First-principles data

monoclinic zirconia (space group P2_1/c, monoclinic), technetium atom occupying a zirconium lattice site, charge 0, spin 3/2, about C1 symmetry, nucleus: O with 1 Tc at 1.94 Å and 2 Zr at 2.07 to 2.18 Å, 1.94 Å from the atom with the most spin / DD-PBE0 on HSE06 geometries / ¹⁷O Fermi contact term -1.45 MHz / A_dip(¹⁷O) (A∥ = A_iso + 2A_dip) 3.57 MHz / nuclear quadrupole coupling constant of ¹⁷O -3.13 MHz / spin-up minus spin-down electron count in the atom's Voronoi cell 0.119 electrons